VRb$_2$Se$_5$ in C2 by r2SCAN+rVV10 => electron density of states mass 3.3 m_e, effective density of conduction states at 300 K 1.5e+20 per cm³, distance to the next conduction band of its spin 0.09 eV, hole mass 3.4 m_e, hole density of states mass 6.1 m_e, effective density of valence states at 300 K 3.8e+20 per cm³
CsCeS2F in P21/m by r2SCAN+rVV10 => electron density of states mass 29 m_e, effective density of conduction states at 300 K 3.9e+21 per cm³, distance to the next conduction band 0.00 eV, hole mass 3.9 m_e, hole density of states mass 8.3 m_e, effective density of valence states at 300 K 6e+20 per cm³
MnMg$_2$BiO$_6$ in Cmcm by r2SCAN+U => electron density of states mass 15 m_e, effective density of conduction states at 300 K 1.5e+21 per cm³, distance to the next conduction band of its spin 0.00 eV, hole mass 4.2 m_e, hole density of states mass 6.5 m_e, effective density of valence states at 300 K 4.2e+20 per cm³
C16H15N3O6 in P1 by r2SCAN+rVV10 => electron density of states mass 9.6 m_e, effective density of conduction states at 300 K 7.5e+20 per cm³, distance to the next conduction band 0.31 eV, hole mass 17 m_e, hole density of states mass 9.9 m_e, effective density of valence states at 300 K 7.8e+20 per cm³
C$_{28}$H$_{14}$F$_{10}$N$_4$ in P-1 by r2SCAN+rVV10 => electron density of states mass 4.0 m_e, effective density of conduction states at 300 K 2e+20 per cm³, distance to the next conduction band 0.28 eV, hole mass 22 m_e, hole density of states mass 9.8 m_e, effective density of valence states at 300 K 7.7e+20 per cm³
NaRb$_3$Cs$_2$Cl$_6$ in C2/m by r2SCAN+rVV10 => electron density of states mass 0.43 m_e, effective density of conduction states at 300 K 7.2e+18 per cm³, distance to the next conduction band 1.49 eV, hole mass 11 m_e, hole density of states mass 17 m_e, effective density of valence states at 300 K 1.7e+21 per cm³
Li2MnSiS4 in I-4 by DFT-r2SCAN => electron density of states mass 3.4 m_e, effective density of conduction states at 300 K 1.6e+20 per cm³, distance to the next conduction band of its spin 0.08 eV, hole mass 3.9 m_e, hole density of states mass 3.0 m_e, effective density of valence states at 300 K 1.3e+20 per cm³
α-Sn$_2$Hg$_3$K$_2$S$_8$ by r2SCAN+rVV10 => electron density of states mass 0.38 m_e, effective density of conduction states at 300 K 5.9e+18 per cm³, distance to the next conduction band 0.52 eV, hole mass 0.97 m_e, hole density of states mass 0.92 m_e, effective density of valence states at 300 K 2.2e+19 per cm³
Ba2MnTe3 in Cmcm by r2SCAN+rVV10 => electron density of states mass 0.53 m_e, effective density of conduction states at 300 K 9.5e+18 per cm³, distance to the next conduction band of its spin 0.30 eV, hole mass 4.5 m_e, hole density of states mass 7.7 m_e, effective density of valence states at 300 K 5.4e+20 per cm³
ordered HgIn$_{0.5}$Al$_{0.5}$Cl$_2$ in Cm by r2SCAN+rVV10 => electron density of states mass 2.2 m_e, effective density of conduction states at 300 K 8.4e+19 per cm³, distance to the next conduction band 0.36 eV, hole mass 0.18 m_e, hole density of states mass 0.47 m_e, effective density of valence states at 300 K 8.1e+18 per cm³
GdTlSe$_2$ in R-3m by r2SCAN+rVV10 => electron density of states mass 2.8 m_e, effective density of conduction states at 300 K 1.1e+20 per cm³, distance to the next conduction band of its spin 0.03 eV, hole mass 0.32 m_e, hole density of states mass 0.35 m_e, effective density of valence states at 300 K 5.1e+18 per cm³
ordered Cs$_2$K$_{0.5}$Li$_{0.5}$FeF$_6$ in R-3m by r2SCAN+U => electron density of states mass 47 m_e, effective density of conduction states at 300 K 8.2e+21 per cm³, distance to the next conduction band of its spin 0.00 eV, hole density of states mass 39 m_e, effective density of valence states at 300 K 6.2e+21 per cm³, distance to the next valence band of its spin 0.00 eV
ZnYNaSe$_3$ in P2$_1$/m by r2SCAN+rVV10 => electron density of states mass 0.98 m_e, effective density of conduction states at 300 K 2.4e+19 per cm³, distance to the next conduction band 0.38 eV, hole mass 0.90 m_e, hole density of states mass 1.9 m_e, effective density of valence states at 300 K 6.8e+19 per cm³
PaCsO$_3$ in Pm-3m by DFT-r2SCAN => electron density of states mass 23 m_e, effective density of conduction states at 300 K 2.8e+21 per cm³, distance to the next conduction band 0.09 eV, hole mass 0.89 m_e, hole density of states mass 2.0 m_e, effective density of valence states at 300 K 7.2e+19 per cm³
PdCaF$_4$ in I-4m2 by DFT-r2SCAN => electron density of states mass 3.8 m_e, effective density of conduction states at 300 K 1.9e+20 per cm³, distance to the next conduction band 4.73 eV, hole mass 5.4 m_e, hole density of states mass 14 m_e, effective density of valence states at 300 K 1.4e+21 per cm³
La4MgTe7 in Cm by r2SCAN+rVV10 => electron density of states mass 0.71 m_e, effective density of conduction states at 300 K 1.5e+19 per cm³, distance to the next conduction band 0.28 eV, hole mass 0.58 m_e, hole density of states mass 0.74 m_e, effective density of valence states at 300 K 1.6e+19 per cm³
CdSrCl$_4$ in I4$_1$/a by r2SCAN+rVV10 => electron density of states mass 0.47 m_e, effective density of conduction states at 300 K 8e+18 per cm³, distance to the next conduction band 1.21 eV, hole mass 5.6 m_e, hole density of states mass 12 m_e, effective density of valence states at 300 K 1.1e+21 per cm³
EuB$_2$O$_4$Cl in P-1 by DFT-r2SCAN => electron density of states mass 13 m_e, effective density of conduction states at 300 K 1.2e+21 per cm³, distance to the next conduction band of its spin 0.00 eV, distance to the conduction bottom of the other spin 4.07 eV, hole mass 5.3 m_e, hole density of states mass 6.6 m_e
RbSnICl2 in P21/m by r2SCAN+rVV10 => electron density of states mass 1.7 m_e, effective density of conduction states at 300 K 5.7e+19 per cm³, distance to the next conduction band 0.12 eV, hole mass 0.57 m_e, hole density of states mass 2.6 m_e, effective density of valence states at 300 K 1.1e+20 per cm³
CaNF in C2/m by DFT-r2SCAN => electron density of states mass 4.2 m_e, effective density of conduction states at 300 K 2.2e+20 per cm³, distance to the next conduction band of its spin 0.98 eV, hole mass 4.0 m_e, hole density of states mass 7.3 m_e, effective density of valence states at 300 K 5e+20 per cm³
NbVCo2Sn2 in Pm by DFT-r2SCAN => electron density of states mass 0.63 m_e, effective density of conduction states at 300 K 1.3e+19 per cm³, distance to the next conduction band 0.06 eV, hole mass 1.6 m_e, hole density of states mass 2.7 m_e, effective density of valence states at 300 K 1.1e+20 per cm³
W$_3$Te$_2$Se$_4$ in P-6m2 by r2SCAN+rVV10 => electron density of states mass 1.9 m_e, effective density of conduction states at 300 K 6.4e+19 per cm³, distance to the next conduction band 0.00 eV, hole mass 0.88 m_e, hole density of states mass 1.7 m_e, effective density of valence states at 300 K 5.6e+19 per cm³
ReTl$_2$I$_2$Br$_4$ in C2/m by r2SCAN+rVV10 => electron density of states mass 1.5 m_e, effective density of conduction states at 300 K 4.4e+19 per cm³, distance to the next conduction band of its spin 0.09 eV, hole mass 3.0 m_e, hole density of states mass 4.1 m_e, effective density of valence states at 300 K 2.1e+20 per cm³
PuCoCdO$_6$ in P-31c by r2SCAN+U => electron density of states mass 15 m_e, effective density of conduction states at 300 K 1.4e+21 per cm³, distance to the next conduction band of its spin 0.02 eV, hole mass 2.7 m_e, hole density of states mass 4.5 m_e, effective density of valence states at 300 K 2.4e+20 per cm³
C$_{11}$H$_{13}$N$_5$O$_6$ in P-1 by r2SCAN+rVV10 => electron density of states mass 4.3 m_e, effective density of conduction states at 300 K 2.2e+20 per cm³, distance to the next conduction band 0.15 eV, hole density of states mass 14 m_e, effective density of valence states at 300 K 1.3e+21 per cm³, distance to the next valence band 0.14 eV
Ba3OSeS in P21/m by r2SCAN+rVV10 => electron density of states mass 0.74 m_e, effective density of conduction states at 300 K 1.6e+19 per cm³, distance to the next conduction band 0.50 eV, hole mass 1.3 m_e, hole density of states mass 3.0 m_e, effective density of valence states at 300 K 1.3e+20 per cm³
Ca2NiTe4O10Cl2 in P-1 by r2SCAN+U => electron density of states mass 1.9 m_e, effective density of conduction states at 300 K 6.5e+19 per cm³, distance to the next conduction band of its spin 0.27 eV, distance to the conduction bottom of the other spin 0.20 eV, hole mass 5.9 m_e, hole density of states mass 5.7 m_e
Rb$_2$SiBrCl$_5$ in I4mm by r2SCAN+rVV10 => electron density of states mass 0.53 m_e, effective density of conduction states at 300 K 9.6e+18 per cm³, distance to the next conduction band 3.18 eV, hole mass 1.7 m_e, hole density of states mass 3.8 m_e, effective density of valence states at 300 K 1.9e+20 per cm³
GaMnLaO$_5$ in Pbam by r2SCAN+U => electron density of states mass 4.5 m_e, effective density of conduction states at 300 K 2.4e+20 per cm³, distance to the next conduction band of its spin 0.00 eV, hole mass 3.0 m_e, hole density of states mass 4.7 m_e, effective density of valence states at 300 K 2.6e+20 per cm³
CrBr$_2$F$_2$ in Cmmm by r2SCAN+U+rVV10 => electron density of states mass 2.3 m_e, effective density of conduction states at 300 K 8.9e+19 per cm³, distance to the next conduction band of its spin 0.09 eV, hole mass 0.11 m_e, hole density of states mass 3.0 m_e, effective density of valence states at 300 K 1.3e+20 per cm³
TiLi$_2$Rb$_2$S$_4$ in P4$_2$/mcm by r2SCAN+rVV10 => electron density of states mass 2.2 m_e, effective density of conduction states at 300 K 8.4e+19 per cm³, distance to the next conduction band 0.00 eV, hole mass 1.3 m_e, hole density of states mass 2.1 m_e, effective density of valence states at 300 K 7.7e+19 per cm³
InNa$_2$SbSe$_4$ in P2/m by r2SCAN+rVV10 => electron density of states mass 0.42 m_e, effective density of conduction states at 300 K 6.9e+18 per cm³, distance to the next conduction band 0.91 eV, hole mass 0.69 m_e, hole density of states mass 1.6 m_e, effective density of valence states at 300 K 5.1e+19 per cm³